Computed values

We ran r2SCAN+rVV10 on an unsupported 8-cation-layer Hf0.5Zr0.5O2 (100) slab cleaved from the tetragonal P42/nmc phase (indexed using lattice parameters 3.6, 3.6 and 5.2 Å, alternating planes of hafnium and zirconium, uptake of 3 HF per 37 Å² cell on each face) (remark: not checked against measurements; it may have no barrier to the lower form; sensitive to the arrangement of H; only metastable) and found that its percent change in the distance between cation planes 7 and 8 with respect to the bulk (counting from the side with the higher vacuum level) is -6.8 %.